Calculations on the hydrogen–lanthanum complex (H_{i}–La_{Zr}) in tetragonal zirconium silicate in I41/amd (charge +1, spin 1/2, about C1 symmetry, nucleus: Si with 4 O at 1.61 to 1.67 Å, 2.99 Å from the atom with the most spin) with HSE06 (remark: this charge is never the stable one; the isotropic part lacks core polarization) yield a principal ²⁹Si hyperfine value (smallest in size) of 13.4 MHz, a principal ²⁹Si hyperfine value (middle in size) of 15.1 MHz and a principal ²⁹Si hyperfine value (largest in size) of 15.3 MHz.
With HSE06 on r2SCAN geometries, we obtain for an O atom (bonded to 4 Zn; 3.78 Å from the defect) at interstitial H (charge -1; as a hydroxyl; nearest metals Zn at 2.5 Å, In at 2.5 Å, Zn at 2.6 Å, In at 2.7 Å and Zn at 2.7 Å) in amorphous InZnO_x (In/Zn = 1/3) (remark: such values missed their lab check; a learned potential made the glass; it may ionize in a larger cell; metals trap two of the electrons, and in HSE06 such forms are almost never as stable as charge +1) a quadrupole coupling C_Q of ¹⁷O of -1.92 MHz.
Calculations on NH adsorbed on Si-terminated CoSi2(111) precovered with 9.9 N per nm² (lateral cell area: 1.12 nm²) with rev-vdW-DF2 (remark: this method missed its lab check on clean surfaces; the surface itself rearranges; the layer rearranges into a higher form than its reference, and a lower one may exist; may include a further rebuilding of the surface) yield a formation energy (against NH3(g) and H2(g)) of -0.52 eV and a change in adsorption energy from the clean surface (positive if weaker) of -0.82 eV.
Calculations on the conversion of surface-bound SiH4 to surface-bound SiH3 and one H adatom on Mo(110) with acac preadsorbed at an areal density of 1.7 nm⁻² (1.75 nm² cell, acac: acetylacetonate) with harmonic transition-state theory on rev-vdW-DF2 (remark: this method missed its lab check on clean surfaces' barriers; the search may have missed a lower arrangement of the layer; no saddle, as the path falls straight to the products) yield a log10 of the reaction probability per collision from the gas (300 °C, if the layer doesn't block it) of 0.0.
With rev-vdW-DF2//r2SCAN+rVV10, we obtain for the etch reaction GaF3(s) + PEt3(g) → GaF3(PEt3)(g) of bulk GaF3 in R-3c (remark: only r2SCAN+rVV10 has a lab check's verdict) an overall reaction energy per atom removed of 0.44 eV.
Calculations on a Zn atom (bonded to 4 O at 1.90 to 2.05 Å; 3.6 Å from the defect's centre; 1.2 Å into the amorphous HfO2 from the interface) at an O vacancy (charge 0; 2.4 Å into the amorphous InGaZnO4 from the interface) in a stack of a-HfO2 on a-InGaZnO4 with HSE06 (remark: one small model of the interface; includes a wider rearrangement of the stack; atoms move off their sites) yield an intrinsic-atomic-orbital (IAO) charge of Zn (ground state) of 1.52 e.
With ωB97X-D3(BJ), we obtain for the gas-phase ligand exchange Ru(CH2CHCH2)2(cod) + SiH3N(CH3)2 → Ru(CH2CHCH2)(N(CH3)2)(cod) + SiH3CH2CHCH2 (cod: 1,5-cyclooctadiene) a transition-state entropy at 298 K and 1 bar (relative to the separated reactants, singlet path) of -214.4 J/(mol K) and a zero-point contribution to the transition-state enthalpy (relative to the separated reactants, singlet path) of 8.4 kJ/mol.
With PBEsol, we obtain for Gd-doped anatase TiO2 with 1 Gd on the Ti sublattice and 1 H at interstitial sites per 16 f.u. (most stable configuration found, fully relaxed, Pm symmetry, ideal anatase axes, a ≤ b) (remark: not checked against measurements; functionals disagree on whether it's polar; includes local shifts around the defects) a mean polar displacement of Ti along a of 0.000 Å, a mean polar displacement of Ti along b of 0.004 Å, a mean polar displacement of Ti along c of 0.004 Å and an ionic polarization from formal charges of 0.8 μC/cm².
Calculations on the fluorine–fluorine complex (F_{i}–F_{C}) in 4H-silicon carbide in P63mc (at the k site of C, total magnetic moment 0 μ_B for q = +2 and 1 μ_B for q = +1) with r2SCAN (remark: this method missed its lab check) yield a transition level above valence band (+2/+1) of 1.84 eV and a transition level below conduction band (+2/+1) of 0.77 eV.
Calculations on the ligand transfer O* + SOBr2 → O-SOBr* + Br*, which hands Br to a top Mg atom (originally bonded to 5 O) on clean MgO(100) (A = 1.41 nm² per surface cell) with transition-state theory on r2SCAN+rVV10 (remark: not checked against measurements; the ligand ends on another atom) yield a log10 of the rate constant of crossing the barrier in s⁻¹ (from the adsorbed state, 150 °C) of 5.1, a log10 of the rate constant of crossing the barrier in s⁻¹ (from the adsorbed state, 250 °C) of 6.5 and a log10 of the rate constant of crossing the barrier in s⁻¹ (from the adsorbed state, 350 °C) of 7.5.
Calculations on C on O's site next to Ga on In's site in bixbyite In2O3 in Ia-3 (in its lowest form at each charge) with HSE06 (remark: not checked against measurements) yield a relaxation volume (charge +2, Fermi level at the valence band top) of 12.2 Å³, a relaxation volume (charge +2, Fermi level at the conduction band bottom) of 24.1 Å³, a slope of the formation energy with tensile biaxial strain in the (001) plane (charge +2, Fermi level at the valence band top, minimum over orientations) of -219 meV/%, a slope of the formation energy with tensile biaxial strain in the (001) plane (charge +2, Fermi level at the valence band top, maximum over orientations) of 33 meV/%, a slope of the formation energy with tensile strain under uniaxial stress along [110] (charge +2, Fermi level at the valence band top, minimum over orientations) of -103 meV/% and a slope of the formation energy with tensile strain under uniaxial stress along [110] (charge +2, Fermi level at the valence band top, maximum over orientations) of 52 meV/%.
With DD-r2SCAN, we obtain for the vacancy–oxygen complex (VGa–ON) in wurtzite gallium nitride in P63mc (total spin moment of 2 μB in the 0 charge state and 1 μB in the -1 charge state) (remark: the spin is unsure) a transition level above valence band (0/-1) of 1.73 eV and a transition level below conduction band (0/-1) of 1.96 eV.
With PBE0-D3(BJ)/SMD//B3LYP-D4, we obtain for In–O bond cleavage in In(OH)2(H2O)-OIn(OH)2(H2O) (a cluster model of In2O3) by HCl in aqueous solution (reactants plus 3 explicit H2O, preformed etchant complex conc. 1 M, incoming group attaches to the metal first) (remark: this method missed its lab check; the metal has fewer neighbors than in many solids, so may react far more easily than its film; the metal may hold too few waters; ωB97M-V's barriers on metals are below measured ones; forms with a further bridge, which can be much lower, were left out) a log10 of the Eyring rate per bond in s⁻¹ (25 °C, 1 mol/L of preassociated etchant) of 8.2.
With r2SCAN molecular dynamics, we obtain for one impact of a neutral 50 eV Xe atom on clean Si(100) surface with the p(2×2) buckled-dimer reconstruction (perpendicular impact on a slab at 0 K, lateral offsets of 1.79 Å from an uppermost Si and 0.84 Å from Si lying 1.4 Å below the top, depth positive below the highest host atom) (remark: one trajectory, not a mean) a kinetic energy of the slab (at 1.3 fs) of 0.00 eV, a kinetic energy of the slab (at 8.9 fs) of 0.00 eV, a kinetic energy of the slab (at 16.5 fs) of 0.01 eV, a kinetic energy of the slab (at 24.1 fs) of 0.10 eV, a kinetic energy of the slab (at 31.9 fs) of 0.61 eV and a kinetic energy of the slab (at 40.1 fs) of 2.39 eV.
With r2SCAN, we obtain for Y migration by the vacancy mechanism in RuSi in Pm-3m (on Ru's site, paired with a vacancy of Ru, rich limits set by the pure elements or spontaneous vacancies, ignoring other compounds) (remark: this method missed its lab check; may not be converged with the cell's size; an upper bound; diffusion in real samples may be far faster) an activation energy of diffusion with equilibrium vacancies (Ru-rich) of 3.47 eV and an activation energy of diffusion with equilibrium vacancies (Si-rich) of 3.20 eV.
Calculations on Cl on O's site in amorphous InGaZnO4 (cooled at 3 K/ps) (at an O site originally bonded to Zn at 1.99 Å, In at 2.03 Å, In at 2.05 Å) with r2SCAN (remark: a learned potential made the glass; not checked against measurements; one site in one model; may include the glass's own relaxation) yield a Fermi level, counted upwards from the conduction band minimum, at which the ion takes two electrons and parts into a neutral O vacancy and a distant ion (charge +1) of 0.45 eV.
With HSE06, we obtain for Li on Ge's site in rutile GeO2 in P42/mnm (remark: a further charge may be stable) a highest stable charge of 1 e and a lowest stable charge of -3 e.
Calculations on the reaction Al(CH3CH(CH2)CH3)3* → Al(CH3CH(CH2)CH3)2* + CH3CH(CH2)CH3* on Al/Ni-terminated NiAl(110) precovered with 1.8 CH2CHCH2 per nm² (1.64 nm² cell) with rev-vdW-DF2 (remark: this method missed its lab check on clean surfaces' barriers; the barrier may be too high, as the path starts above the reactants' lowest state; the saddle has no imaginary mode on a rigid slab; the layer rearranges into a higher form than its reference, and a lower one may exist) yield an activation barrier from the adsorbed reactant of 0.50 eV.
Calculations on cleavage through a sheet of Zr on Ir sites in the (111) plane of cubic iridium in Fm-3m (1 Zr per 4 primitive in-plane unit cells (planar density 3.91 × 10¹⁴ cm⁻²), electrically neutral cell, fracture plane between layers initially 2.22 Å apart) with r2SCAN+rVV10 on r2SCAN geometries (remark: not checked against measurements) yield a relaxed work of separation (both faces together) of 5.63 J/m².
Calculations on the sulfur–beryllium complex (SAs–BeGa) in CuAu-I ordered In0.5Ga0.5As (chemically ordered alloy, most stable configuration at every charge state) with HSE06 (remark: not checked against measurements) yield a relaxation volume (charge 0) of -18.2 Å³, a slope of the formation energy with tensile biaxial strain in the (001) plane (charge 0) of 77 meV/%, a slope of the formation energy with tensile strain under uniaxial stress along [100] of the tetragonal cell (charge 0, minimum over orientations) of 33 meV/% and a slope of the formation energy with tensile strain under uniaxial stress along [100] of the tetragonal cell (charge 0, maximum over orientations) of 42 meV/%.
Calculations on a single Zr adatom at a close-packed step of Cu(100) with transition-state theory on r2SCAN+rVV10 (remark: this method missed its lab check on barriers; the adatom is metastable, as it's lower once it enters or rearranges the surface) yield a rate per path of hopping on the terrace (25 °C) of 27000 s⁻¹, a rate per path of hopping on the terrace (100 °C) of 1.1e+06 s⁻¹, a rate per path of hopping on the terrace (250 °C) of 7.5e+07 s⁻¹ and a rate per path of hopping on the terrace (400 °C) of 7.8e+08 s⁻¹.
With LAK on r2SCAN geometries, we obtain for an In atom (bonded to 5 O; 4.00 Å from the defect) at an O vacancy (charge +2; the missing O was bonded to 1 In, 1 Ga and 2 Zn; nearest metals Ga at 2.1 Å, Zn at 2.4 Å, In at 2.6 Å, Zn at 2.8 Å and In at 3.1 Å) in amorphous oxide with a metal composition of In:Ga:Zn = 2:1:2 (remark: such values missed their lab check, which had only other elements; a learned potential made the glass; includes a lasting rearrangement of the glass) a quadrupole coupling C_Q of ¹¹⁵In of 183 MHz.
Calculations on an O atom (bonded to 4 Zn; 3.01 Å from the defect) at an O vacancy holding one H (charge +1; as H on metal; the missing O was bonded to 5 Zn; nearest metals Zn at 2.1 Å, Zn at 2.1 Å, Zn at 2.4 Å, Zn at 2.4 Å and Zn at 2.8 Å) in amorphous Ga-Zn oxide (Ga:Zn = 1:5) with LAK on r2SCAN geometries (remark: such values missed their lab check; a learned potential made the glass) yield a quadrupole coupling C_Q of ¹⁷O of -3.02 MHz.
Calculations on O_i point defect near the interface of a-Al2O3 on a-SiO2 (5.6 Å into amorphous SiO2 from interface 1, bonded to 1 O + 1 Si at charge +1 and to 2 Si at charge -2) with HSE06 (remark: one site in one model; this method missed its lab check) yield an isotropic O-17 hyperfine coupling of the atom with the most spin (charge state +1) of -60.5 MHz.